Calculated properties

formula & space group & theory & B0 [GPa] \\
\hline
lithium metathioborate (LiBS₂) & I4̄2d & MACE-MPA-0 (machine-learned potential) & 80 \\